First-principles data

Crystal	Method	Energy difference ΔE with respect to the starting configuration [eV]
Si: silicon with 1 Na added and 3 Si removed, in charge state −1, structure c7d139	PBEsol	0.01